Calculated properties

r2SCAN + T-matrix and Boltzmann transport run on α-alumina, substitutional Ba on the Al site (Ba_Al), charge -1, Ba relaxed off the site, no free-carrier scattering, 1e20 defects/cm³, averaged over directions (remark: this method missed its lab check on dopants that give free carriers; the defect's scattering is probably a little low) finished: reduction of the lattice thermal conductivity at 300 K = 35 %, added thermal resistivity at 300 K = 13 m K/kW
rev-vdW-DF2 run on adsorbed cyclo-CCHCHCHCHCH on the (211) surface of iridium (remark: this method missed its lab check) finished: formation energy (against CH4(g) and H2(g)) = 4.57 eV
r2SCAN+rVV10 with PBEsol's Born charges and ε∞ run on 8-formula-unit anatase TiO2 supercell with 4 Zr substituted for Ti, one quasi-random cell, stress-free, space group P21, the ideal anatase cell's axes a ≤ b, single domain at 0 K and fixed strain (remark: this method missed its lab check; functionals disagree on how polar it is; seems to include a switch that may be irreversible; the cell is polar, so this may be a frozen ferroelectric's response) finished: permittivity between fields of ±1 MV/cm (along b) = 86.6, polarization induced by 1 MV/cm (along b, in the stiffer sense) = 3.33 μC/cm², energy density stored at 1 MV/cm (along b, in the stiffer sense) = 1.57 J/cm³, polarization induced by 1 MV/cm (along b, in the softer sense) = 11.82 μC/cm², energy density stored at 1 MV/cm (along b, in the softer sense) = 2.52 J/cm³
r2SCAN meta-GGA run on a-InGaZnO4 containing one V_O (remark: a learned potential made the glass; not checked against measurements; the RPA puts such levels lower in energy; some of its traps are shallow in r2SCAN, and may ionise in a larger cell) finished: standard deviation over sites of the transition level (+2/0) = 0.31 eV, standard deviation over sites of the transition level (+2/0, after any downhill hop at each charge) = 0.32 eV, standard deviation over sites of the transition level (+2/0, with both charges kept at one site) = 0.32 eV